r2SCAN predicts that a (101) slab of HfO₂ (hafnium(IV) oxide) (P2₁/c) (monoclinic baddeleyite (a < b < c, β = 100°), 16.8 Å thick slab, 1×1 surface cell relaxed, cut across a 1.10 Å interplanar gap, symmetric O termination) (remark: may be a surface state) has a depth of the highest filled level below the vacuum level of 6.23 eV.

r2SCAN gives cleavage through a sheet of Ca on Al sites in the (01-12) plane of Al2O3 (R-3c) (corundum-type structure, 2.05 Ca per nm² or 1 per 2 primitive cells of the plane, neutral cell, cut between atomic planes 1.35 Å apart, with O outermost on both sides, with Ca on the relaxed surface after cleaving) (remark: may depend on the slab's thickness; may be a surface state) a depth of the highest filled level below the vacuum level (of the face with Ca) of 4.96 eV.